Computed values

Task: estimate the PBE0-D3(BJ)//ωB97X-D3(BJ) result for the gas-phase dissociative ionization e⁻ + Nb(O)Et3 → NbEt3 + O⁺ + 2 e⁻ (remark: not checked against measurements).
Answer: thermochemical threshold at 0 K 21.45 eV